Simulation summary

Formula; Symmetry; System; Functional; Remark; Energy of formation [eV]
Sn2GeSi9; #1; neutral antisite Ge on the Si sublattice (site 6 of 9), 24-atom cell, from the pure elements; DFT-PBEsol; -; -0.01
Hg2STe; #122; neutral antisite Te on the Hg sublattice, 32-atom cell, from the pure elements; DFT (LDA); doubtful: it includes the strain energy of another functional's geometry; 1.63
La5Pd2Au; #140; neutral missing La atom (14-fold site), 32-atom cell, from the pure elements; DFT-HSE06; doubtful: it includes the strain energy of another functional's geometry; 0.93
ZrNbW2N4; P-6m2; neutral N vacancy (next to 3 W and 3 Zr), 32-atom cell, from the pure elements; DFT-r2SCAN; -; 1.87
V5Ga2Si; Fmmm; neutral Ga vacancy, 32-atom cell, from the pure elements; DFT (LDA); doubtful: it includes the strain energy of another functional's geometry; 2.50
NaYP2S6; #2; neutral antisite P on the S sublattice (site 5 of 6), 40-atom cell, from the pure elements; DFT-PBEsol; -; 2.21
elpasolite Cs2NaInBr6; -; neutral O interstitial, 30-atom cell, from the pure elements; DFT-PBEsol; -; 0.23
Sn6GeO8; P63mc; neutral Ge interstitial, 30-atom cell, from the pure elements; DFT-PBEsol; -; 2.34